Calculated properties

formula, space group, case, method, remark, result
monoclinic PdCo3Ge2Si2, "Pm, No. 6", -, PBEsol, -, D(E) averaged from about 0.2 eV below to about 0.2 eV above EF 0.403 states/eV per atom
tetragonal Pd5CdAs, "P4/mmm, No. 123", -, PBEsol, -, D(E) averaged from about 0.2 eV below to about 0.2 eV above EF 0.374 states/eV per atom
hexagonal Ag2In, "P63/mmc, No. 194", at 6 GPa, revTPSS, -, D(E) averaged from about 0.2 eV below to about 0.2 eV above EF 0.193 states/eV per atom
monoclinic Ir2PtNiSi4, "Pm, No. 6", "+2.4% uniaxial strain along [100], other dimensions held", LAK, -, D(E) averaged from about 0.2 eV below to about 0.2 eV above EF 0.253 states/eV per atom; E_strained − E_unstrained 9.099 meV per atom; uniaxial normal stress (compression negative) 8.108 GPa
SbVTe4, P-6m2, -, SCAN, -, D(E) averaged from about 0.2 eV below to about 0.2 eV above EF 0.375 states/eV per atom; spin polarisation of the electronic states near the Fermi level 20.12 %; maximum site-projected spin moment 1.354 μB
Si2CGe, Pmn21, +3.6% shear strain between [001] and [010], PBE+D3(BJ), -, D(E) averaged from about 0.2 eV below to about 0.2 eV above EF 0.133 states/eV per atom
B1 GeC, -, -1.5% biaxial strain in the (001) plane, r2SCAN, -, D(E) averaged from about 0.2 eV below to about 0.2 eV above EF 0.389 states/eV per atom; average vF 6.945 10⁵ m/s; E_strained − E_unstrained 4.008 meV per atom; average in-plane stress (σxx + σyy)/2 (tensile > 0) -4.860 GPa
TaMo3SeTe7, -, freestanding sheet, r2SCAN, -, D(E) averaged from about 0.2 eV below to about 0.2 eV above EF 0.280 states/eV per atom
rhombohedral CrSnO3, "R3, No. 146", -, PBE, not the ground state, D(E) averaged from about 0.2 eV below to about 0.2 eV above EF 0.473 states/eV per atom; maximum site-projected spin moment 2.379 μB
HfVS4, -, "freestanding sheet, +2% biaxial strain in its plane", PBEsol, -, D(E) averaged from about 0.2 eV below to about 0.2 eV above EF 0.519 states/eV per atom; spin polarisation of the electronic states near the Fermi level 94.79 %; maximum site-projected spin moment 0.989 μB; E_strained − E_unstrained 6.724 meV per atom; mean normal membrane stress (tension positive) 1.683 N/m
Ta, Im-3m, -, optB88-vdW, -, D(E) averaged from about 0.2 eV below to about 0.2 eV above EF 1.365 states/eV per atom; average vF 5.899 10⁵ m/s
tetragonal NiAl2, "I4/mmm, No. 139", +6.75% shear strain between [001] and [100], PBE, -, D(E) averaged from about 0.2 eV below to about 0.2 eV above EF 0.276 states/eV per atom; average vF 7.722 10⁵ m/s; E_strained − E_unstrained 20.58 meV per atom; stress in shear 7.066 GPa
tetragonal CoRh4Al5, "P4/m, No. 83", -, r2SCAN, -, D(E) averaged from about 0.2 eV below to about 0.2 eV above EF 0.284 states/eV per atom
ReSSe, -, freestanding sheet, PBE, -, D(E) averaged from about 0.2 eV below to about 0.2 eV above EF 0.300 states/eV per atom
tetragonal Hf3CN2, "I4/mmm, No. 139", -, LDA, -, D(E) averaged from about 0.2 eV below to about 0.2 eV above EF 0.235 states/eV per atom
NbCrCN, P3m1, -, PW91, -, D(E) averaged from about 0.2 eV below to about 0.2 eV above EF 0.521 states/eV per atom; average vF 2.582 10⁵ m/s
TiRh, P-6m2, on the lattice of TiCo, PBEsol, -, D(E) averaged from about 0.2 eV below to about 0.2 eV above EF 1.073 states/eV per atom; average vF 3.093 10⁵ m/s
monoclinic Pt3NiSi4, "Pm, No. 6", -, revPBE, -, D(E) averaged from about 0.2 eV below to about 0.2 eV above EF 0.299 states/eV per atom
Sr2ZrRuO6, I4/m, +3.6% uniaxial strain along [100], SCAN, -, D(E) averaged from about 0.2 eV below to about 0.2 eV above EF 0.223 states/eV per atom; spin polarisation of the electronic states near the Fermi level -100 %; maximum site-projected spin moment 1.447 μB
rhombohedral BiGaN2, "R-3m, No. 166", -, MS2, -, D(E) averaged from about 0.2 eV below to about 0.2 eV above EF 0.080 states/eV per atom
cubic Nb6GaPb, "Pm-3, No. 200", -, PBE, -, D(E) averaged from about 0.2 eV below to about 0.2 eV above EF 1.512 states/eV per atom
NbTi3C4, R-3m, -, PBE, -, D(E) averaged from about 0.2 eV below to about 0.2 eV above EF 0.245 states/eV per atom
orthorhombic Cu3Co, "Imm2, No. 44", -, LDA, -, D(E) averaged from about 0.2 eV below to about 0.2 eV above EF 0.736 states/eV per atom; average vF 3.158 10⁵ m/s; spin polarisation of the electronic states near the Fermi level -42.32 %; maximum site-projected spin moment 1.215 μB
rhombohedral Ru6GeAs, "R-3m, No. 166", -, LDA, -, D(E) averaged from about 0.2 eV below to about 0.2 eV above EF 1.124 states/eV per atom